Calculated properties

DFT-HSE06 predicts that the (11-20) surface of Ce2N2Se (P-3m1) (7.8 Å film) has a calculated band gap E_g of 2.2 eV.